## Lu2Si2O7 in P21/c
r2SCAN results
mean Bader charge (Lu): 2.27 e
mean Bader charge (Si): 3.33 e
mean Bader charge (O): -1.60 e

## Na6FeS4 in P6_3mc
r2SCAN results
mean Bader charge (Na): 0.84 e
mean Bader charge (Fe): 0.96 e
mean Bader charge (S): -1.50 e